{"compound": "SnTc2O6", "space_group": "P4_2/mnm, #136", "method": "hybrid DFT (HSE06)", "largest atomic moment [μB]": 1.72, "magnetisation [T]": 0.00, "lead of parallel spins over the best other order [meV per magnetic atom]": -95}
{"compound": "Ba2TiSiP4", "space_group": "C2, #5", "method": "DFT (r2SCAN)", "density [g/cm³]": 3.67, "energy above competing phases [meV/atom]": 86, "cohesive energy [eV/atom]": 4.38}
{"compound": "Ti2Au5As2", "space_group": "I4/mmm, #139", "method": "r2SCAN+rVV10", "volume [Å³/atom]": 18}
{"compound": "Zn2OSe", "space_group": "P2_1, #4", "method": "r2SCAN+rVV10", "density [g/cm³]": 5.53, "energy above competing phases [meV/atom]": 54, "cohesive energy [eV/atom]": 3.42}
{"compound": "Li5InO4", "space_group": "Pmmn, #59", "system": "(011) slab", "method": "DFT (r2SCAN)", "ionization energy [eV]": 5.0}
{"compound": "Cu3O2", "space_group": "Cmmm, #65", "method": "r2SCAN+U", "net moment [μB/atom]": 0.0}
{"compound": "SrPbHf2O6", "space_group": "Pmn2_1, #31", "method": "DFT (r2SCAN)", "net moment [μB/atom]": 0.0}
{"compound": "CuAuSe", "space_group": "C2/c", "method": "r2SCAN+rVV10", "net moment [μB/atom]": 0.0}
{"compound": "Nb5N2", "space_group": "P-1, #2", "method": "DFT (r2SCAN)", "density [g/cm³]": 8.24, "energy above competing phases [meV/atom]": 16, "cohesive energy [eV/atom]": 6.85, "states at Fermi level [per eV per atom]": 0.50}
{"compound": "CrP2N5", "space_group": "P2_1/c, #14", "method": "HSE06+D3", "energy of formation [eV/atom]": -0.5}
{"compound": "Mn2Co4SiAs", "space_group": "P4/mmm, #123", "system": "(113) slab", "method": "DFT (r2SCAN)", "surface energy [J/m2]": 2.1}
{"compound": "NaAl2Sb2O6F", "space_group": "R32, #155", "method": "hybrid DFT (HSE06)", "computed band gap [eV]": 4.2}